First-principles data

SnGe₂ in Imma, (110)-oriented surface, 6.0 Å slab, dangling bonds saturated with H | PBEsol | electron affinity 3.16 eV
GaAl2PSb2 in Imm2, (100) surface, 10.5 Å film | r2SCAN | electron affinity 4.24 eV
IrBiSe in P2₁/c, (001)-oriented surface, 9.5 Å slab | BEEF-vdW | electron affinity 4.64 eV
Pb3CdSeTe3 in Cm, (010) surface, 11.0 Å film | HISS | electron affinity 3.93 eV
Pb3SnO6 in R-3, (11-20) surface, 5.9 Å film | LDA | electron affinity 4.10 eV
Sr₅SSe₄ in I4/mmm, (100)-oriented surface, 8.7 Å slab | PBEsol | electron affinity 2.18 eV
LiBa2CuP2 in P-6m2, (11-20) surface, 4.3 Å film | r²SCAN+D3(BJ) | electron affinity 1.40 eV
H₃CdSI₃ in P1, free-standing 2D crystal, 4L | rVV10 (remark: doubtful) | electron affinity 3.54 eV
MgTiO₃ in P1̄, (100)-oriented surface, 5.0 Å slab | HSE06 | electron affinity 1.57 eV
GeSi5 in P2/c, (010) surface, 10.9 Å film, hydrogen-capped | BLYP (remark: doubtful: the cell's symmetry or starting geometry may have kept it from a lower structure) | electron affinity 3.39 eV
rhombohedral BaBiO₃, (101̄0)-oriented surface, 7.1 Å slab | HSE06 (remark: doubtful: this k-mesh is coarse for a metal) | electron affinity 3.71 eV
SrSO₃ in P2₁/m, (010)-oriented surface, 10.5 Å slab | r²SCAN+D4 | electron affinity 1.49 eV
CsBH₄ in F4̄3m, (110)-oriented surface, 12.8 Å slab | HSE06 | electron affinity 0.88 eV
YBr₃ in R3̄, free-standing 2D crystal, 2L | LDA | electron affinity 3.75 eV
MgF2, (110) film, about 10 Å thick, with Cl for the outermost F | PBEsol | electron affinity 3.70 eV
BaAs₃ in P2₁/c, (100)-oriented surface, 12.9 Å slab | r²SCAN+D3(BJ)-ATM | electron affinity 2.38 eV